Computed values

orthorhombic YSnRuO6 in #33 was studied in r2SCAN meta-GGA, where its magnetization M equals 0.00 μB per atom.
Within r2SCAN meta-GGA, NaGaAlSnAs3 in R3m is found to have a magnetization M of 0.00 μB per atom.
cubic SrPbTi2O6 in #225 was studied in r2SCAN meta-GGA, where its magnetization M equals 0.00 μB per atom.
Within r2SCAN+U, C2/c clinoferrosilite (FeSiO3) is found to have a magnetization M of 0.00 μB per atom.